Computed values

| Crystal | Symmetry | System | Theory | ¹³C isotropic hyperfine parameter a_iso [MHz] | Dipolar ¹³C hyperfine coupling constant T (A∥ = a_iso + 2T) [MHz] | Voronoi spin population of the atom [electrons] | Atomic s spin population ρ_s (PAW sphere) [electrons] | l = 1 component of the spin population in the atom's PAW sphere [electrons] |
|---|---|---|---|---|---|---|---|---|
| 3C-carborundum | F4̄3m | (V_Si–P_Si) defect complex, 3C polytype, charge 0, spin 3/2, about Cs symmetry, nucleus: C with 3 Si at 1.84 Å, with the most spin | DFT-HSE06 | 41.5 | 19.6 | 0.687 | 0.029 | 0.338 |